Calculated properties

Within r2SCAN on HSE06 geometries, vanadium (V, which isn't a vacancy) on Si's site next to a vacancy of C in 4H-SiC (P63mc) (4H polytype, charge +2, spin 1/2, on the hexagonal site of C and the quasi-cubic site of Si, about Cs symmetry, nucleus: Si with 3 C at 1.84 to 1.86 Å, 2.94 Å from the atom with the most spin) (remark: the isotropic part lacks core polarization) is found to have a ²⁹Si a_iso of 12.7 MHz and a ²⁹Si anisotropic HFCC A_aniso (A∥ = A_iso + 2A_aniso) of -0.98 MHz.